Calculated properties

We ran HSEsol on NiAs-type niobium monosulfide (initial structure: NiAs type) and found that its density of states within about 0.2 eV of the Fermi level is 0.516 states/eV per atom and its mean Fermi velocity is 7.201 10⁵ m/s. When TiVFeCo (F-43m) (-1.6% biaxial strain in the (001) plane) is calculated with r2SCAN, the net moment is 0.4 μB per atom. When NiCu4Si2S7 (C2, no. 5) (P = 1.5 GPa) is calculated with PBEsol, the density of states within about 0.4 eV of the Fermi level is 0.451 states/eV per atom, the spin polarisation near the Fermi level is -15.80 % and the largest spin moment on one atom is 0.636 μB. We ran r²SCAN+rVV10 on GePtS3Se (Pm, no. 6) and found that its energy of formation is -0.5 eV per atom. When Mo3TaTe8 (Imm2, no. 44) is calculated with vdW-DF2, the density of states within about 0.4 eV of the Fermi level is 0.389 states/eV per atom. When FeRuSrO6 (P-31c, no. 163) is calculated with PBEsol (remark: doubtful), the largest spin moment on one atom is 1.729 μB. When Cr3Se4 (P-1, no. 2) (ε_biax = +3% in the (001) plane, all other strains zero) is calculated with HISS, the net moment is 0.0 μB per atom. We ran HSE12s on a 2D sheet of Mo2S2SeTe (both in-plane lattice constants changed by +2.4%) and found that its theoretical band gap is 1.5 eV.